[DFT (r2SCAN)] Y3Ni2Hg3 (P-62m): atomic volume = 21.4 Å3/atom